DFT results

formula, symmetry, theory, volume [A^3/atom]
Ag1 Mg1 Zn1, P6̄m2, DFT (r2SCAN), 17.3